Computed values

Crystal  Symmetry  Method  Small-sphere absorption in water over the 400–700 nm range [μm²/μm³]  Small-sphere absorption in water over the 700–1350 nm range [μm²/μm³]
Y<sub>2</sub>Cu<sub>3</sub>Zn<sub>4</sub>Al intermetallic  #115  r2SCAN  30  2.8